First-principles data

With GGA-PBEsol, we obtain for a (0001) film of CoNi2 (about 12 Å thick ({111} on the underlying cubic axes), with Fe for the outermost Ni) an avg. NN distance r_NN of 2.445 Å, a thickness between the outermost atoms of 10.09 Å and a distance from a substituent to the closest unsubstituted atom of the slab of 2.488 Å.

With GGA-PBEsol, we obtain for the (101̄1) D019 Fe₃Ge surface in P6₃/mmc (12.0 Å thick) an avg. NN distance r_NN of 2.434 Å, a separation of the film's two opposite outermost atomic planes of 11.13 Å and a min. internuclear distance of 2.356 Å.